Calculated properties

wurtzite MgO with 5 Be for Mg in 16 formula units, most stable configuration found, fully relaxed cell | GGA-PBEsol (remark: not checked against measurements; the rock-salt cell is probably only metastable; the wurtzite cell's phonons weren't tested) | energy relative to the rock-salt phase -65.3 meV per formula unit
wurtzite MgO with 4 Be for Mg in 16 formula units, lowest arrangement found, stress-free | r²SCAN+rVV10 (remark: not checked against measurements; the wurtzite cell's phonons weren't tested) | energy relative to the rock-salt phase -0.2 meV per formula unit
wurtzite MgO with 3 Be for Mg in 16 formula units, single quasirandom atomic arrangement, relaxed to σ_ij = 0 | LDA (remark: not checked against measurements; the wurtzite cell's phonons weren't tested) | energy relative to the rock-salt phase 66.7 meV per formula unit
wurtzite BaO, stress σ = 0 | GGA-PBEsol (remark: not checked against measurements; the wurtzite cell's phonons weren't tested) | energy relative to the rock-salt phase 55.8 meV per formula unit